DFT results

- Zn7Se5Te2 (R3m): r2SCAN average volume per atom 24 Å³/atom